Computed values

The reaction Si-H* + Fe(iPr-amd)2 → Si-Fe(iPr-amd)* + HiPr-amd (ligand exchange on a hydrogen-ended surface; iPr-amd = N,N'-diisopropylacetamidinato) on Si(100)-(2×1), with one H on each dimer atom (1.18 nm² cell) was studied in HSE06-D3(BJ)//r²SCAN+rVV10 (remark: not checked against measurements), where its overall activation energy, largest rise from any state to a later one, with desorption included equals 1.59 eV. The reaction O-H* + HfI4 → O-HfI3* + HI (first ligand exchange) on hydroxylated monoclinic HfO2(-111) with 2.3 terminal and 2.3 bridging OH/nm² (1.31 nm² cell) was studied in ωB97M-V//r²SCAN+rVV10 (remark: r2SCAN+rVV10 missed its lab check on barriers; a higher saddle may lie on the way; a lower path may exist; other bonds change too; the path ends above the lowest product, and the step's own rise may be far lower), where its overall activation energy, largest rise from any state to a later one, with desorption included equals 1.44 eV. Within r²SCAN+rVV10 on rescaled rev-vdW-DF2 geometries, N in-diffusion at Rh(211) (stepped surface) (the most weakly bound atom of an adsorbed layer of 9.9 N atoms/nm² (7 per cell), with the others left on the surface, from its most stable site up to 2.15 Å deep to that 2.15 to 4.3 Å deep) (remark: not checked against measurements; the slab may have a lower magnetic state; a whole plane shifted sideways, so it may depend on the slab's size) is found to have an overall electronic energy barrier (w/o ZPVE) of 1.47 eV. The reaction N-SiHCl2* + H → N-SiCl2* + H2 (hydrogen abstraction by a radical; following N-H* + SiHCl3 → N-SiHCl2* + HCl; the grafted Si is bonded to one NH of the surface) on β-Si3N4(0001) surface with 6.0 NH2/nm² and 6.0 NH/nm² (1.50 nm² cell) was studied in rev-vdW-DF2//r²SCAN+rVV10 (remark: not checked against measurements; no saddle was found), where its overall activation energy (maximum energy increase from any state to any later state, including desorption) equals 0.05 eV. Within rev-vdW-DF2//r²SCAN+rVV10, the ligand transfer F* + Al(CH3)3 → CH3* + AlF(CH3)2, which hands CH3 to a top Hf atom (originally bonded to 6 F) on amorphous HfOF2 (1.39 nm² cell) (remark: r2SCAN+rVV10 missed its lab check on barriers; a higher saddle may lie on the way; a more strongly bound state lies off this path; one site of one small amorphous model; the barrier may be largely the molecule's release from another site) is found to have an overall energy barrier, desorption included (largest energy rise from any state to any later state) of 1.73 eV. Within RPBE//r²SCAN+rVV10, the etch step *RuF4 + *F → RuF5(g) (the Ru is an adatom, and takes F from the terrace) on Ru(10-10) with 1.1 F/nm² on the terrace (0.92 nm² cell) (remark: not checked against measurements; its electronic state is in doubt; other bonds change too; r2SCAN+rVV10's magnetism here may be an artefact; the open-shell product is less sure) is found to have an overall energy barrier, desorption included (largest energy rise from any state to any later state) of 4.40 eV. Within r²SCAN+rVV10, the ligand transfer F* + HCOOH → HCOO* + HF, which hands HCOO to a top In atom (originally bonded to 6 F) on InF3 (01-12) (1.17 nm² cell) (remark: this method missed its lab check on barriers; a lower path may exist; the barrier may be largely the molecule's release from another site; the product has a lower form) is found to have an overall energy barrier, desorption included (largest energy rise from any state to any later state) of 1.25 eV. Within HSE06-D3(BJ)//r²SCAN+rVV10 with a CCSD(T) cluster correction, the etch step (*O)2SiF2 + HF(g) + NH3(g) → (*O)SiF3 + *OH + NH3(g) (HF breaking the Si-O back bond, with NH3 as the proton's relay; once the site has reacted with 2 HF) on bare (0001) surface of α-quartz SiO2, capped by siloxane (Si–O–Si) bridges (1.44 nm² cell) (remark: r2SCAN+rVV10 missed its lab check on barriers; a barrierless path may exist; a better way to the gas may need less; a higher saddle may lie on the way; the saddle covers only a later part of the step) is found to have an overall activation energy (maximum energy rise from any state to any later state, desorption included) of 0.91 eV. Within HSE06-D3(BJ)//r²SCAN+rVV10, the reaction O-H* + SiH2Cl2 → O-SiH2Cl* + HCl (first ligand exchange) on hydroxylated α-Al2O3(0001), with 15.3 bridging OH per nm² (1.37 nm² cell) (remark: r2SCAN+rVV10 missed its lab check on barriers; the path ends above the lowest product, and the step's own rise may be far lower) is found to have an overall activation energy, largest rise from any state to a later one, with desorption included of 0.67 eV. inward diffusion of N at the ferromagnetic Ni(111) surface (the most weakly bound atom of an adsorbed layer of 4.2 N atoms/nm² (2 per cell), with the others left on the surface, from its most stable site on the surface to that up to 2.15 Å deep) was studied in rev-vdW-DF2 (remark: not checked against measurements; the saddle leads to a state with another adatom moved), where its overall electronic energy barrier (w/o ZPVE) equals 0.98 eV, its ZPE correction to the activation energy equals -0.03 eV and its attempt frequency at 300 °C equals 8.8e+12 s⁻¹. The ligand transfer F* + SOCl2 → Cl* + SOFCl, which hands Cl to a top Ga atom (originally bonded to 5 F) on GaF3(01-12) at its fivefold site (2.01 nm² cell) was studied in HSE06-D3(BJ)//r²SCAN+rVV10 (remark: r2SCAN+rVV10 missed its lab check on barriers; a more strongly bound state lies off this path; the barrier may be largely the molecule's release from another site; the ligand ends on another atom), where its overall energy barrier, desorption included (largest energy rise from any state to any later state) equals 1.08 eV. Within RPBE on rescaled rev-vdW-DF2 geometries, outward migration of B at the δ-Ni2Si(100) surface with Ni termination (axes b < a < c, 1.9 B atoms/nm², from its most stable site up to 2.15 Å deep to that on the surface) (remark: not checked against measurements) is found to have an overall electronic energy barrier (w/o ZPVE) of 1.13 eV. O in-diffusion at Co/Si-terminated CoSi(100) (the most weakly bound atom of an adsorbed layer of 10.3 O atoms/nm² (8 per cell), with the others left on the surface, from its most stable site on the surface to that up to 2.15 Å deep) was studied in BEEF-vdW on rescaled rev-vdW-DF2 geometries (remark: not checked against measurements; metastable, as a structure with a displaced host atom lies lower; the highest saddle may be that of a move along the surface; the saddle leads to a state with another adatom moved), where its overall electronic energy barrier (w/o ZPVE) equals 1.53 eV. The reaction O-SnMe(NMe2)2* + H2O → O-SnMe(NMe2)(OH)* + HNMe2 (co-reactant's ligand exchange; following O-H* + SnMe(NMe2)3 → O-SnMe(NMe2)2* + HNMe2; the grafted Sn is bonded to one O and one OH of the surface) on hydroxylated rutile SnO2(110) with 4.7 terminal OH and 4.7 bridging OH per nm² (1.29 nm² cell) was studied in HSE06-D3(BJ)//r²SCAN+rVV10 (remark: r2SCAN+rVV10 missed its lab check on barriers; a barrierless path may exist; a lower path may exist; a structure isn't fully relaxed; charge probably enters the slab's conduction band, so it's sensitive to the k-mesh and method; no saddle was found; sensitive to the slab's thickness), where its overall activation energy, largest rise from any state to a later one, with desorption included equals 0.93 eV. The etch step (*C)3Si• + F2(g) → (*C)3SiF + F(g) (the dangling bond taking F from F2) on H-terminated 4H-SiC(0001) (one H per surface Si atom) (0.98 nm² cell) was studied in rev-vdW-DF2//r²SCAN+rVV10 (remark: r2SCAN+rVV10 missed its lab check on barriers; no saddle was found; on the hexagonally stacked one of this polytype's two terraces; other bonds change too; semilocal DFT tends to lower or remove radicals' barriers), where its overall activation energy (maximum energy rise from any state to any later state, desorption included) equals 2.47 eV. Within BEEF-vdW on rescaled rev-vdW-DF2 geometries, B in-diffusion at Al-terminated NiAl(100) (1.5 B atoms/nm², from its most stable site on the surface to that up to 2.15 Å deep) (remark: not checked against measurements; the saddle leads to a state with a displaced host atom) is found to have an overall electronic energy barrier (w/o ZPVE) of 2.27 eV.